In-Ga-Zn oxide (amorphous, 2:1:2 metal atomic ratio), O atom (of a hydroxyl; neighbours In at 2.12 Å (which has 6 O), Zn at 2.15 Å (5 O), In at 2.34 Å (6 O); H at 1.005 Å; 1.0 Å from the defect) at interstitial H (charge +1; as a hydroxyl; nearest metals In at 2.5 Å, In at 2.7 Å, In at 2.8 Å, Zn at 2.8 Å and In at 2.9 Å), smeared by 1 eV, energy axis anchored to the peak position measured for ZnO by r²SCAN with a full core hole (remark: such values missed their lab check; a learned potential made the glass; includes a lasting rearrangement of the glass) -> O K-edge absorption threshold (taken at a cross-section of 0.25 Mb) 532.87 eV, centroid energy of the O K-edge absorption spectrum between 528 and 548 eV 539.64 eV, position of the 1st of 3 absorption peaks at the O K edge 534.4 eV, photon energy of O K-edge absorption peak 2 of 3 536.7 eV, O K-edge XAS peak energy E_peak (3rd of 3) 540.4 eV
rutile TiO₂ with 2 Ti replaced by Ga and 1 oxygen vacancy in a supercell of 16 formula units, most stable configuration found, cell and ions fully relaxed, Cm symmetry, ideal rutile axes (a ≤ b) by PBEsol on r²SCAN+rVV10 geometries (remark: not checked against measurements) -> mean Born effective charge Z*_aa of O -2.82 e, bb component of the Born effective charge tensor averaged over O sites -2.82 e, avg. O Born effective charge (BEC, cc component) -3.49 e
amorphous Ga2O3, O atom (bonded to 3 Ga at 1.87 to 1.98 Å), defect-free, quenched sample 4 by LAK on r²SCAN geometries (remark: such values missed their lab check; a learned potential made the glass) -> electric quadrupole coupling constant C_Q of the O-17 nucleus 4.67 MHz
SiH₃ on the (110) surface of molybdenum precovered with 8.9 chlorine atoms per nm², surface cell area 1.12 nm² by RPBE//rev-vdW-DF2 (remark: the same calculation in rev-vdW-DF2 missed its lab check on clean surfaces; the layer rearranges into a higher form than its reference, and a lower one may exist) -> formation energy relative to SiH₄(g) and H₂(g) 1.18 eV, change in adsorption energy relative to the clean surface (positive = weaker binding) 2.78 eV
formation of the SiCl₂Br⁺/F⁻ ion pair in electron collisions with free SiFCl₂Br molecules by PBE0-D3(BJ)//ωB97X-D3(BJ) (remark: not checked against measurements) -> thermodynamic threshold energy at 0 K 10.89 eV
butanal adsorbed on amorphous SiO2 with 4.1 Si-CH3 per nm², molecularly adsorbed at 0.69 per nm² by rev-vdW-DF2//r²SCAN+rVV10 (remark: not checked against measurements; one small patch, and a learned potential made the glass; at best metastable, as a reacted form is lower in r2SCAN+rVV10) -> E_ads (negative for stable adsorption) -0.53 eV
isolated neutral Zr–Tc atom pair, spin-polarized (unrestricted), lowest state found by scalar-relativistic r²SCAN -> ⟨S²⟩(R = 1.3 Å) 0.75, ⟨S²⟩(R = 1.4 Å) 0.75, ⟨S²⟩(R = 1.5 Å) 0.75, ⟨S²⟩(R = 1.6 Å) 0.75, ⟨S²⟩(R = 1.8 Å) 0.75, ⟨S²⟩(R = 2 Å) 1.09
conversion of HF and Si(OH)(OSiH₃)₂(NHSiH₃) to SiH₃(OH) and SiF(OH)(OSiH₃)(NHSiH₃) in an aqueous medium, 1 M undissociated species in pure water, implicit solvent only by LC-ωPBE-D3(BJ)/SMD//B3LYP-D4 (remark: checked against only a few measurements; the continuum hydrates HF too weakly) -> reaction free energy at 25 °C -24.4 kJ/mol
Au₃K₂ in Immm, No. 71, r2SCAN-relaxed structure, a < b < c by r²SCAN+SOC + Boltzmann transport with a constant mean free path (remark: not checked against measurements) -> transverse orbital magnetoresistance ratio averaged over three axes for field times mean free path of 100 T nm 0.97 %, transverse orbital magnetoresistance ratio averaged over three axes for field times mean free path of 1000 T nm 26 %, relative resistivity change from orbital motion in a longitudinal magnetic field, averaged over three axes at Bℓ = 100 T nm 0.36 %, relative resistivity change from orbital motion in a longitudinal magnetic field, averaged over three axes at Bℓ = 1000 T nm 8.2 %
hydrogenated amorphous silicon carbonitride (SiCN:H) with 39% H (modelled as Si36N22C28H54), reaction Si-N + HBr → Si-Br + H-N of one molecule with one Si-N bond, at one 1.77 Å bond picked as typical, with the attacked Si bonded to 1 N and 3 C, and the leaving N to 3 Si at angles of 113° and 119° to the bond, with the molecule beside it, before it reacts by r²SCAN+rVV10 (remark: the glass is a bond-switching model; the molecule is no longer intact at the start) -> Bader charge on Si at the site of attack 2.82 e, Bader charge on the leaving N atom -2.05 e, AIM charge on the bromine atom from the reactant molecule -0.75 e, Bader charge q(H) of the transferred atom 0.46 e
amorphous Al2O3 with 7.2 OH per nm², reaction C2H5* + H2 → C2H6 + H* at a full inhibitor layer of iodoethane (bound by EtI + H* → C2H5* + HI; 4.5 per nm²), 1.11 nm² cell, gas at 10 Pa by transition-state theory on r²SCAN+rVV10 (remark: this method missed its lab check on layers' densities and losses; one patch of a glass that a learned potential made; the slab has a lower form; with estimated vibrations) -> lg(r_net / s⁻¹) per site, competing pathways excluded, T = 150 °C -41.0, lg(r_net / s⁻¹) per site, competing pathways excluded, T = 250 °C -32.8, lg(r_net / s⁻¹) per site, competing pathways excluded, T = 350 °C -27.2, lg(r_net / s⁻¹) per site, competing pathways excluded, T = 450 °C -23.2
reaction Rh(CH3C(O)CHC(CH2)O)(acac)2* → Rh(acac)2* + CH3C(O)CHC(CH2)O* on Rh(111), acac: acetylacetonate by RPBE//rev-vdW-DF2 -> forward activation barrier from the adsorbed reactant 0.56 eV
amorphous Ta₂O₅ surface with an OH density of 4.7 nm⁻², reaction O-[C4H12NSi]* + HfCl4 → O-HfCl3* + [C4H12NSi]Cl at a full inhibitor layer of bis(dimethylamino)dimethylsilane (bound by SiMe2(NMe2)2 + H* → SiC4H12N* + C2H7N; 3.1 per nm²), less one molecule per cell,, 1.27 nm² supercell by rev-vdW-DF2//r²SCAN+rVV10 (remark: not checked against measurements; one patch of a glass that a learned potential made; other bonds change too; the slab has a lower form) -> reaction energy between isolated reactants and isolated products -0.74 eV
isolated neutral Mg–Pd atom pair, spin-polarized (unrestricted), lowest state found by scalar-relativistic r²SCAN -> ⟨S²⟩(R = 0.5 Å) 2.01, ⟨S²⟩(R = 0.6 Å) 2.01, ⟨S²⟩(R = 0.7 Å) 2.06, ⟨S²⟩(R = 0.8 Å) 2.04, ⟨S²⟩(R = 0.9 Å) 2.01, ⟨S²⟩(R = 1 Å) 2.00
aqueous [RuF3(H2O)3]⁻, octahedral, singlet by B3LYP-D4/C-PCM with no outer waters -> highest normal-mode frequency (harmonic) 3802 cm⁻¹
low-k organosilicate glass (SiCOH) with a 2:3 CH3:Si ratio (Si₂₇C₁₈O₄₅H₅₄ supercell), reaction Si-O + H2O → Si-OH + H-O of one molecule with one Si-O bond, attack at the Si of one SiO4 unit, 1.61 Å bond taken as typical, leaving O shared by 2 Si with a bridging angle of 145° by PBE0-D3(BJ) on r²SCAN+rVV10 geometries (remark: the glass is a bond-switching model) -> calculated band gap at Γ of the host cell before the molecule is added 7.88 eV, calculated reactant-state energy gap of the cell at the Gamma point (molecule alongside) 7.87 eV, calculated zone-centre energy gap of the cell at the reaction's saddle point 7.86 eV, calculated supercell band gap at Γ in the product state 7.90 eV
orthorhombic nickel monosilicide in Pnma, No. 62, (V_Ni–Sn_Ni) defect complex, in the lowest-lying minimum on its diffusion path by RPBE (remark: a rival form or path lies close; not checked against measurements) -> lowest principal elastic dipole moment (positive sign: defect expands the lattice) 7.0 eV, median of the three elastic dipole tensor eigenvalues (positive when the crystal tends to expand) 11.0 eV, elastic dipole tensor, max. principal value (> 0 for expansion) 13.0 eV
wurtzite GaN with Sc on 25% of the cation sites, (0001) film at -1% biaxial strain, one quasi-random Ga36Sc12N48 cell by r²SCAN+rVV10 (remark: not checked against measurements) -> static k value perpendicular to the c-axis at fixed strain 10.19, static dielectric tensor component ε_33 at fixed strain 12.04
additional Bi atom in organosilicate glass (SiCOH) with a 25% fraction of CH₂ bridging groups, in charge state 0, mean value across supercells by r²SCAN (remark: the glass is a bond-switching model; charge or spin leaves the guest in some cells; a saddle is unconfirmed) -> Bader atomic charge of Bi at the TS of the hop 0.22 e, total magnetic moment at the transition state of migration 2.3 Bohr magnetons, d_min(Bi–X), X = any atom, migration saddle point 2.41 angstrom, elastic strain energy of the glass network at the migration transition state 1.14 eV
CoSi2 in Fm-3m, fluorite-type structure, under a constant hydrostatic pressure of 4 GPa, in tension along [111], other stresses relaxed, stress and strain counted from the hydrostatic state by r²SCAN (remark: the structure may change to another form before the highest stress; past the first instability in r2SCAN) -> bond length d of the most stretched Si–Si pair at a tensile strain of 25% 3.108 angstrom, bond length d of the most stretched Si–Si pair at a tensile strain of 27.5% 3.149 angstrom, bond length d of the most stretched Si–Si pair at a tensile strain of 30% 3.192 angstrom, bond length d of the most stretched Si–Si pair at a tensile strain of 32.5% 3.237 angstrom, bond length d of the most stretched Si–Si pair at a tensile strain of 35% 3.280 angstrom, bond length d of the most stretched Si–Si pair at a tensile strain of 37.5% 3.310 angstrom
Sc(CH3NC(CH3)NCH2)(Me-amd) adsorbed on Al/Sc-terminated Al3Sc(111), Me-amd: N,N'-dimethylacetamidinate by rev-vdW-DF2 -> longest intra-adsorbate C-N bond length 1.46 angstrom, longest intra-adsorbate Sc-C bond length 2.66 angstrom, internal C-C bond length of the adsorbate 1.50 angstrom
[Cr(C₆H₅N₃)(H₂O)₅]³⁺ in aqueous solution, octahedral, quartet, ligand bound by 1 ring N, protonated at ring N; ligand, in any protonation state: benzotriazole by B3LYP-D4/C-PCM with no outer waters -> Cr–N_ring bond distance 2.029 angstrom, shortest bond distance between chromium and an aqua ligand 1.994 angstrom, max. chromium–water bond length r(Cr–O_w) 2.018 angstrom
amorphous InGaZnO₄ (a-InGaZnO₄), O atom (bonded to 2 In and 1 Ga; 3.62 Å from the defect) at interstitial H (charge +1; as a hydroxyl; nearest metals Zn at 2.3 Å, Ga at 2.4 Å, Zn at 2.8 Å, In at 3.0 Å and Ga at 3.1 Å) by r²SCAN (remark: not checked against measurements; a learned potential made the glass; the structure isn't a minimum in HSE06; includes a lasting rearrangement of the glass; without the cell's charged background, about 0.2 eV higher per unit of positive charge; with the core hole its sign may differ) -> O 1s binding energy shift in the initial-state approximation, relative to the O mean in the pristine film -0.32 eV, O 1s binding energy shift without final-state effects, relative to the same atom in the absence of the defect 0.10 eV
sulfur segregated at the Cu(111)∥N-terminated wz-AlN(000-1) coincidence interface, Γ = 1/0.72 atoms/nm², 13:9 interface supercell, twisted by 13.9°, AlN lattice strained -2.2% and -2.2% by RPBE (remark: not checked against measurements; an idealized interface, with no sites tried inside the AlN) -> segregation energy at the preferred site with respect to the substitutional position in bulk Cu (negative = exothermic) -1.10 eV